We ran GGA-PBEsol on the Mn-decorated Σ3(112)/[1-10] STGB in fcc-Ir (substituting for Ir, 1.38 solute atoms per nm²) and found that its Mn dopant magnetic moment is 2.61 Bohr magnetons.